We ran r2SCAN shifted to the HSE06 gap on monoclinic RbPbPO4 in No. 11 and found that its direct absorption onset at α = 1 μm⁻¹ is 4.87 eV, its theoretical onset–gap separation (E_onset − E_gap) is 0.02 eV, its direct absorption onset at α = 10 μm⁻¹ is 5.68 eV, its direct absorption coefficient at 589 nm is 0.00 per μm and its ideal solar cell efficiency η (thickness L = 0.5 μm, direct absorption) is 0.0 %. We ran r2SCAN+SOC on triclinic C12H13NO8 in No. 2 and found that its valence-band spin splitting Δv is 0.00 meV, its spin-splitting coefficient αVB is 0.00 eV Å, its spin splitting of the conduction band is 0.00 meV and its conduction-band spin-splitting constant α is 0.00 eV Å. We ran r2SCAN meta-GGA on orthorhombic MgNpO4 in No. 65 and found that its atomic volume is 12.3 Å3/atom. When triclinic LiMnH4P4O14 in No. 2 is calculated with r2SCAN+U+rVV10, the theoretical VBM–CBM gap is 2.33 eV. We ran r2SCAN+rVV10 shifted to the HSE06 gap on monoclinic Mg(ClO4)2·4H2O in No. 12 and found that its n (λ = 589 nm, E at 11° to a) is 1.50, its principal index of refraction at λ = 589 nm with vibration direction 11° from c is 1.52 and its refractive index for 589 nm light polarised parallel to the b-axis is 1.54. When triclinic Mg4In2Sn3 in No. 2 is calculated with r2SCAN meta-GGA, the elastic stiffness constant C11 is 63.3 GPa, the elastic stiffness constant C12 is 37.3 GPa, the elastic stiffness constant C13 is 42.8 GPa, the elastic stiffness constant C22 is 69.7 GPa, the elastic stiffness constant C23 is 39.8 GPa and the elastic stiffness constant C33 is 59.7 GPa. When TiCoGa in P-62m is calculated with r2SCAN meta-GGA, the interband ε2 at 0.5 eV is 23, the interband ε2 at 0.75 eV is 21, the interband ε2 at 1 eV is 23, the interband ε2 at 1.25 eV is 26, the interband ε2 at 1.5 eV is 28 and the interband ε2 at 2 eV is 32. We ran r2SCAN meta-GGA on tetragonal BaMgIn2Al in No. 119 and found that its formation enthalpy is -0.41 eV atom⁻¹. When YNiPt in P-62m is calculated with r2SCAN meta-GGA, the theoretical VBM–CBM gap is 0.00 eV. When monoclinic Sr2CaPaO6 in No. 14 is calculated with r2SCAN meta-GGA, the magnetic moment on the protactinium atom is 0.07 μ_B. We ran r2SCAN meta-GGA on orthorhombic Zr2Cu2Sn in No. 65 and found that its unscreened Drude ħω_p is 3.97 eV, its minimum unscreened plasma energy over polarizations is 3.31 eV, its energy of the lowest plasmon mode is 15.39 eV, its αs (opaque sample) is 44 %, its VLT (10 nm film) is 23 % and its hyperbolic bandwidth is 0.00 eV. When tetragonal ScTiAl2 in No. 123 is calculated with r2SCAN meta-GGA, the atomic volume is 17.9 Å3/atom. We ran r2SCAN meta-GGA on tetragonal Sc2TiZnO in No. 123 and found that its principal component of the electric field gradient at the scandium site is 1.63 ×10²¹ V/m², its η of the EFG at Sc is 0.83, its Sc quadrupolar coupling constant CQ (absolute value) is 8.67 MHz, its Sc NQR frequency ν_NQR (highest line) is 1.72 MHz, its principal component of the electric field gradient at the titanium site is -3.91 ×10²¹ V/m² and its η of the EFG at Ti is 0.00. When cubic La6Sn2CN in No. 225 is calculated with r2SCAN meta-GGA, the average QTAIM atomic volume of La is 24.8 Å^3, the average QTAIM atomic volume of Sn is 47.0 Å^3, the average QTAIM atomic volume of C is 17.6 Å^3 and the average QTAIM atomic volume of N is 15.2 Å^3. When rhombohedral YSbSe3 in No. 148 is calculated with r2SCAN+rVV10, the average Bader charge of Y is 1.96 e, the average Bader charge of Sb is 1.14 e and the average Bader charge of Se is -1.03 e. When monoclinic PbAl2GeO6 in No. 15 is calculated with r2SCAN meta-GGA, the atomic volume is 14.1 Å3/atom.